First-principles data

According to LDA, the (0 1 0) surface plane of Mg3S2Se in Cc (18.3 Å film) has an electron affinity χ of 3.7 eV.

At the MACE-MPA-0+D3(BJ) (machine-learned potential) level, ordered Hg0.2Zn0.8Te in Imm2 shows a heat of formation of -0.3 eV/atom.

At the LDA level, CdHgZn2Se4 in Pm (remark: doubtful: the gap is so narrow that the bands may be inverted) shows an effective mass of electrons of 0.03 m_0.

At the HSE06+D3 level, beryllium selenide (BeSe) in P-3m1 shows a theoretical bandgap of 3.8 eV. In experiments on BeSe (F-43m), the band gap is 4.2 eV.

According to LDA, the (0 1 0) surface plane of Mg2ZrIr3 in Cmmm (20.1 Å film) has a theoretical bandgap of 0.0 eV.

At the GGA-PBEsol level, Ti2Nb2Mo2CoCu in P-4m2 shows an average DOS within approximately ±0.4 eV of the Fermi level of 0.873 states/eV per atom, a spin polarization P close to the Fermi level of 1.71 %, a highest spin magnetic moment among all atomic sites of 0.470 μB and a ΔH_mix relative to TiNbMoCo (F-43m) and TiNbMoCu (F-43m) of 13.41 meV atom⁻¹.

According to HSE, the point defect C_N (site 2 of 8) in ordered In0.5Al0.5N in Pm (12.5% C) has a theoretical largest eigenvalue gap in the neighborhood of the Fermi level of 0.317 eV and a theoretical gap between the highest occupied and lowest unoccupied levels of 0.000 eV. Measurements on In0.5Al0.5N (alloy, wurtzite, P63mc) find an optical gap of 2.56 eV (film, sputtered on sapphire, degenerate n-type 10^20-10^21 cm-3, Burstein-Moss shifted).

At the GGA-PBEsol level, the point defect V_As^{0} (site 4 of 4) in ordered AlP0.5As0.5 in P3m1 (64-atom cell, from the pure elements) shows an E_f of 3.7 eV.

At the HSE level, the (0 0 1) surface plane of KTlCl4 in I41/a (15.1 Å film) shows an electron affinity χ of 4.7 eV.

At the GGA-PBEsol level, the point defect Zn_Al (site 1 of 2) in RuNiCu2Al4 in Amm2 (1 in 16) shows a substitutional energy of 0.6 eV.

At the GGA-PBEsol level, Sn2Ge6S4Te3Se in Cm shows a heat of formation of -0.2 eV/atom.

At the r²SCAN level, CaLa2Ni4Ga2 in C2/m shows an average DOS within approximately ±0.4 eV of the Fermi level of 0.624 states/eV per atom.